Simulation summary

At the r²SCAN+rVV10 level, Ti/WC(0001) (W-terminated, clean), single adatom shows a nearest-neighbor W distance at the lowest-energy site of 2.66 Å, an adatom z coordinate at its ground-state site, with the clean surface's topmost atom at z = 0 of 2.05 Å, a Bader charge at the most stable site of 0.73 e and an unsigned Hirshfeld spin moment of the adatom in its ground-state adsorption site of 1.63 μ_B.